Calculated properties

compound & symmetry & method & remark & result & observed \\
\hline
Nb$_4$Ru & Fmmm, orthorhombic & PET-OMat-S (machine-learned potential) & - & shear modulus (VRH average) 40.32 GPa; isotropic Young's modulus in the Voigt–Reuss–Hill (VRH) scheme 112.9 GPa; Hill-averaged Poisson ratio 0.400; aggregate compressional wave velocity V$_P$ 5.185 km s⁻¹; polycrystalline transverse sound velocity 2.116 km s⁻¹; θ$_D$^el 275.1 K & Nb0.8Ru0.2 (alloy, Im-3m): Debye temperature 330 K \\
CaInSnH & P3m1 & PBEsol & - & shear modulus (VRH average) 24.04 GPa; isotropic Young's modulus in the Voigt–Reuss–Hill (VRH) scheme 60.43 GPa; elastic modulus C$_{11}$ 93.20 GPa; elastic modulus C$_{12}$ 39.36 GPa; elastic modulus C$_{13}$ 20.80 GPa; elastic modulus C$_{33}$ 50.10 GPa & - \\
sodium hafnate (Na$_2$HfO$_3$) & C2/c, monoclinic & SevenNet-l3i5 (machine-learned potential) & - & shear modulus (VRH average) 27.59 GPa; isotropic Young's modulus in the Voigt–Reuss–Hill (VRH) scheme 71.36 GPa; Hill-averaged Poisson ratio 0.293; aggregate compressional wave velocity V$_P$ 4.362 km s⁻¹; polycrystalline transverse sound velocity 2.358 km s⁻¹; θ$_D$^el 316.3 K & - \\
Li$_2$NbPO$_6$ & R$\bar{3}$, rhombohedral & SevenNet-0 (machine-learned potential) & - & shear modulus (VRH average) 119.0 GPa; isotropic Young's modulus in the Voigt–Reuss–Hill (VRH) scheme 292.8 GPa; elastic modulus C$_{11}$ 328.0 GPa; elastic modulus C$_{12}$ 78.82 GPa; elastic modulus C$_{13}$ 119.9 GPa; elastic modulus C$_{33}$ 340.0 GPa & - \\
KCuO & Cmcm & PBEsol & - & shear modulus (VRH average) 10.02 GPa; isotropic Young's modulus in the Voigt–Reuss–Hill (VRH) scheme 26.92 GPa; Hill-averaged Poisson ratio 0.344; aggregate compressional wave velocity V$_P$ 3.670 km s⁻¹; polycrystalline transverse sound velocity 1.792 km s⁻¹ & - \\
NaSrP & P4/nmm, tetragonal & PET-OMat-S (machine-learned potential) & - & shear modulus (VRH average) 11.45 GPa; isotropic Young's modulus in the Voigt–Reuss–Hill (VRH) scheme 29.54 GPa; elastic modulus C$_{11}$ 57.73 GPa; elastic modulus C$_{12}$ 2.34 GPa; elastic modulus C$_{13}$ 12.53 GPa; elastic modulus C$_{33}$ 41.48 GPa & - \\
Ga2InAsSb2 & Imm2 & PBEsol & - & shear modulus (VRH average) 28.79 GPa; isotropic Young's modulus in the Voigt–Reuss–Hill (VRH) scheme 73.01 GPa; Hill-averaged Poisson ratio 0.268; Vickers hardness predicted by an empirical model 4.347 GPa; aggregate compressional wave velocity V$_P$ 4.036 km s⁻¹; polycrystalline transverse sound velocity 2.272 km s⁻¹ & - \\
CdGa$_2$GeAs$_4$ & I$\bar{4}$2m, tetragonal & PBEsol & - & shear modulus (VRH average) 35.07 GPa; isotropic Young's modulus in the Voigt–Reuss–Hill (VRH) scheme 89.00 GPa; elastic modulus C$_{11}$ 97.31 GPa; elastic modulus C$_{12}$ 47.92 GPa; elastic modulus C$_{13}$ 48.45 GPa; elastic modulus C$_{33}$ 93.17 GPa & - \\
Ca$_4$Ga$_2$Al & R$\bar{3}$m, rhombohedral & SevenNet-0 (machine-learned potential) & - & shear modulus (VRH average) 8.46 GPa; isotropic Young's modulus in the Voigt–Reuss–Hill (VRH) scheme 23.15 GPa; elastic modulus C$_{11}$ 44.54 GPa; elastic modulus C$_{12}$ 30.89 GPa; elastic modulus C$_{13}$ 17.44 GPa; elastic modulus C$_{33}$ 45.13 GPa & - \\
KGeO$_3$ & P4mm, tetragonal & SevenNet-0 (machine-learned potential) & doubtful: the cell is unstable against strain in DFT & shear modulus (VRH average) 20.40 GPa; isotropic Young's modulus in the Voigt–Reuss–Hill (VRH) scheme 55.84 GPa; elastic modulus C$_{11}$ 134.7 GPa; elastic modulus C$_{12}$ 79.08 GPa; elastic modulus C$_{13}$ 39.64 GPa; elastic modulus C$_{33}$ 85.16 GPa & - \\
Ga$_3$AlAs$_2$Sb$_2$ & P3m1, trigonal & PET-MAD-S 1.6 (machine-learned potential) & - & shear modulus (VRH average) 35.15 GPa; isotropic Young's modulus in the Voigt–Reuss–Hill (VRH) scheme 87.79 GPa; elastic modulus C$_{11}$ 107.9 GPa; elastic modulus C$_{12}$ 38.73 GPa; elastic modulus C$_{13}$ 25.37 GPa; elastic modulus C$_{33}$ 129.9 GPa & - \\
Na$_3$CuCl$_4$ & I$\bar{4}$2m, tetragonal & PET-OMat-S (machine-learned potential) & - & shear modulus (VRH average) 2.92 GPa; isotropic Young's modulus in the Voigt–Reuss–Hill (VRH) scheme 8.39 GPa; elastic modulus C$_{11}$ 24.74 GPa; elastic modulus C$_{12}$ 21.85 GPa; elastic modulus C$_{13}$ 21.89 GPa; elastic modulus C$_{33}$ 23.49 GPa & - \\
Zn$_2$Sn$_2$P$_3$Sb & C2, monoclinic & SevenNet-0 (machine-learned potential) & - & shear modulus (VRH average) 19.09 GPa; isotropic Young's modulus in the Voigt–Reuss–Hill (VRH) scheme 51.43 GPa; Hill-averaged Poisson ratio 0.347; aggregate compressional wave velocity V$_P$ 4.120 km s⁻¹; polycrystalline transverse sound velocity 1.994 km s⁻¹; θ$_D$^el 227.6 K & - \\
Sr$_4$SeS$_5$ & Cm, monoclinic & PET-OMAD-S (machine-learned potential) & - & shear modulus (VRH average) 18.48 GPa; isotropic Young's modulus in the Voigt–Reuss–Hill (VRH) scheme 48.56 GPa; Hill-averaged Poisson ratio 0.314; aggregate compressional wave velocity V$_P$ 4.188 km s⁻¹; polycrystalline transverse sound velocity 2.182 km s⁻¹; θ$_D$^el 247.9 K & - \\
RbCdAs & P4/nmm, tetragonal & SevenNet-0 (machine-learned potential) & - & shear modulus (VRH average) 7.05 GPa; isotropic Young's modulus in the Voigt–Reuss–Hill (VRH) scheme 17.63 GPa; elastic modulus C$_{11}$ 30.96 GPa; elastic modulus C$_{12}$ 9.48 GPa; elastic modulus C$_{13}$ 8.69 GPa; elastic modulus C$_{33}$ 9.61 GPa & - \\
RuGe & Pm$\bar{3}$m, cubic & PET-OMAD-S (machine-learned potential) & - & shear modulus (VRH average) 84.67 GPa; isotropic Young's modulus in the Voigt–Reuss–Hill (VRH) scheme 224.8 GPa; elastic modulus C$_{11}$ 377.6 GPa; elastic modulus C$_{12}$ 137.2 GPa; elastic modulus C$_{44}$ 66.75 GPa; Hill-averaged Poisson ratio 0.328 & - \\
Ti4Ag3Hg & I4/mmm & MACE-MPA-0 (machine-learned potential) & - & shear modulus (VRH average) 37.60 GPa; isotropic Young's modulus in the Voigt–Reuss–Hill (VRH) scheme 101.4 GPa; elastic modulus C$_{11}$ 146.2 GPa; elastic modulus C$_{12}$ 81.16 GPa; elastic modulus C$_{13}$ 100.4 GPa; elastic modulus C$_{33}$ 156.3 GPa & - \\
SrMg$_2$PAs & P3m1, trigonal & PET-OMat-S (machine-learned potential) & - & shear modulus (VRH average) 36.98 GPa; isotropic Young's modulus in the Voigt–Reuss–Hill (VRH) scheme 89.04 GPa; elastic modulus C$_{11}$ 99.75 GPa; elastic modulus C$_{12}$ 29.59 GPa; elastic modulus C$_{13}$ 26.64 GPa; elastic modulus C$_{33}$ 87.10 GPa & - \\
ScGe$_2$NbO$_6$ & Amm2, orthorhombic & PET-OMAD-S (machine-learned potential) & - & shear modulus (VRH average) 32.02 GPa; isotropic Young's modulus in the Voigt–Reuss–Hill (VRH) scheme 85.91 GPa; Hill-averaged Poisson ratio 0.341; aggregate compressional wave velocity V$_P$ 5.313 km s⁻¹; polycrystalline transverse sound velocity 2.608 km s⁻¹; θ$_D$^el 367.4 K & - \\
CsMg$_4$As$_3$ & P4/mmm, tetragonal & MACE-MPA-0 (machine-learned potential) & - & shear modulus (VRH average) 14.97 GPa; isotropic Young's modulus in the Voigt–Reuss–Hill (VRH) scheme 36.99 GPa; elastic modulus C$_{11}$ 63.58 GPa; elastic modulus C$_{12}$ 16.29 GPa; elastic modulus C$_{13}$ 6.77 GPa; elastic modulus C$_{33}$ 34.95 GPa & - \\
ZrIr$_2$Cu & P4/mmm, tetragonal & PET-OMat-S (machine-learned potential) & - & shear modulus (VRH average) 96.95 GPa; isotropic Young's modulus in the Voigt–Reuss–Hill (VRH) scheme 252.3 GPa; elastic modulus C$_{11}$ 301.8 GPa; elastic modulus C$_{12}$ 151.7 GPa; elastic modulus C$_{13}$ 171.1 GPa; elastic modulus C$_{33}$ 314.0 GPa & - \\
Ca$_3$NF$_3$ & Pm$\bar{3}$m, cubic & PET-MAD-S 1.6 (machine-learned potential) & - & shear modulus (VRH average) 58.46 GPa; isotropic Young's modulus in the Voigt–Reuss–Hill (VRH) scheme 141.8 GPa; elastic modulus C$_{11}$ 184.4 GPa; elastic modulus C$_{12}$ 31.13 GPa; elastic modulus C$_{44}$ 48.71 GPa; Hill-averaged Poisson ratio 0.213 & - \\
Zn$_2$SeTe & Pmn2$_1$, orthorhombic & PET-OMAD-S (machine-learned potential) & - & shear modulus (VRH average) 25.01 GPa; isotropic Young's modulus in the Voigt–Reuss–Hill (VRH) scheme 65.07 GPa; Hill-averaged Poisson ratio 0.301; aggregate compressional wave velocity V$_P$ 3.965 km s⁻¹; polycrystalline transverse sound velocity 2.116 km s⁻¹; θ$_D$^el 240.5 K & - \\
MgPb$_4$Se$_5$ & Immm, orthorhombic & PET-MAD-S 1.6 (machine-learned potential) & - & shear modulus (VRH average) 21.73 GPa; isotropic Young's modulus in the Voigt–Reuss–Hill (VRH) scheme 56.86 GPa; highest Γ-point phonon frequency of the simulation cell 218.2 cm⁻¹; Hill-averaged Poisson ratio 0.308; aggregate compressional wave velocity V$_P$ 3.246 km s⁻¹; polycrystalline transverse sound velocity 1.709 km s⁻¹ & - \\